Compound, Case, Theory, Remark, Result
amorphous oxide with a metal composition of In:Ga:Zn = 1:1:4, hydroxyl's O at interstitial H (charge +1), r2SCAN with a full core hole, such values missed their lab check; a learned potential made the glass; most sites include a lasting rearrangement of the glass, "E_centroid (O K-edge XAS, 528–548 eV, 1 eV broadening, calibrated to expt. ZnO peak, avg. of the 6 sites bonded to 1 In + 2 Zn) 539.53 eV; O K-edge XAS centroid (528–548 eV, 1 eV broadening, calibrated to the measured ZnO peak, averaged over the 5 O sites bonded to 3 Zn) 539.42 eV; O K-edge XAS onset shift vs. the same atom without the defect (mean of 23 sites) 1.75 eV; defect-induced shift of the O K-edge XAS onset for the same atom (lowest of 23 sites) 1.24 eV; shift of the O K-edge absorption threshold with respect to the same atom in the absence of the defect, maximum across 23 sites 2.39 eV; site-to-site variation in the shift of the oxygen K-edge onset (1σ, 23 sites) 0.25 eV"
amorphous In-Ga oxide (In:Ga = 1:5), O atom (of those within 4 Å) whose 1s level changes most at an O vacancy (charge 0), LAK with a full core hole on r2SCAN geometries, such values missed their lab check; a learned potential made the glass; some sites include a lasting rearrangement of the glass, "O K-edge XAS centroid (528–548 eV, 1 eV broadening, calibrated to the measured ZnO peak, averaged over the 15 O sites bonded to 3 Ga) 538.85 eV; E_centroid (O K-edge XAS, 528–548 eV, 1 eV broadening, calibrated to expt. ZnO peak, avg. of the 11 sites bonded to 1 In + 2 Ga) 538.65 eV; O K-edge XAS onset shift vs. the same atom without the defect (mean of 32 sites) -0.39 eV; defect-induced shift of the O K-edge XAS onset for the same atom (lowest of 32 sites) -1.38 eV; shift of the O K-edge absorption threshold with respect to the same atom in the absence of the defect, maximum across 32 sites 0.45 eV; site-to-site variation in the shift of the oxygen K-edge onset (1σ, 32 sites) 0.45 eV"
amorphous oxide with a metal composition of In:Ga:Zn = 2:1:2, "random O atom, free of defects", r2SCAN with a full core hole, such values missed their lab check; a learned potential made the glass, "site-averaged O K-edge XANES centroid (56 sites, range 528–548 eV, broadening 1 eV, aligned to the experimental ZnO peak) 538.49 eV; lowest O K-edge XAS centroid among 56 sites (528–548 eV window, 1 eV broadening, aligned to the experimental peak of ZnO) 537.98 eV; O K-edge XANES centroid energy (max. of 56 sites, range 528–548 eV, broadening 1 eV, calibrated to the expt. ZnO peak) 539.13 eV; dispersion (1 s.d.) of oxygen K-edge X-ray absorption centroids across 56 sites 0.27 eV; E_centroid (O K-edge XAS, 528–548 eV, 1 eV broadening, calibrated to expt. ZnO peak, avg. of the 5 sites bonded to 2 Ga + 1 Zn) 538.76 eV"
amorphous oxide with a metal composition of In:Ga:Zn = 5:1:6, "random O atom, free of defects", r2SCAN with half a core hole, such values missed their lab check; a learned potential made the glass, "site-averaged O K-edge XANES centroid (56 sites, range 528–548 eV, broadening 1 eV, aligned to the experimental ZnO peak) 538.58 eV; lowest O K-edge XAS centroid among 56 sites (528–548 eV window, 1 eV broadening, aligned to the experimental peak of ZnO) 537.95 eV; O K-edge XANES centroid energy (max. of 56 sites, range 528–548 eV, broadening 1 eV, calibrated to the expt. ZnO peak) 539.10 eV; dispersion (1 s.d.) of oxygen K-edge X-ray absorption centroids across 56 sites 0.27 eV; E_centroid (O K-edge XAS, 528–548 eV, 1 eV broadening, calibrated to expt. ZnO peak, avg. of the 3 sites bonded to 2 In + 1 Zn) 538.50 eV; E_centroid (O K-edge XAS, 528–548 eV, 1 eV broadening, calibrated to expt. ZnO peak, avg. of the 11 sites bonded to 2 In + 2 Zn) 538.45 eV"
low-density a-InGaZnO4 model with ρ = 5.53 g·cm⁻³, hydroxyl's O at interstitial H (charge +1), r2SCAN with a full core hole, such values missed their lab check; a learned potential made the glass; some sites aren't minima in HSE06; some sites include a lasting rearrangement of the glass, "E_centroid (O K-edge XAS, 528–548 eV, 1 eV broadening, calibrated to expt. ZnO peak, avg. of the 4 sites bonded to 1 In + 1 Ga) 539.45 eV; 3-site mean of the normalised first moment M1/M0 of the O K-edge XAS for absorbers bonded to 1 In, 1 Ga and 1 Zn (528–548 eV integration window, 1 eV broadening, calibrated against the measured ZnO peak) 539.57 eV; O K-edge XAS onset shift vs. the same atom without the defect (mean of 37 sites) 1.76 eV; defect-induced shift of the O K-edge XAS onset for the same atom (lowest of 37 sites) 1.02 eV; shift of the O K-edge absorption threshold with respect to the same atom in the absence of the defect, maximum across 37 sites 2.71 eV; site-to-site variation in the shift of the oxygen K-edge onset (1σ, 37 sites) 0.37 eV"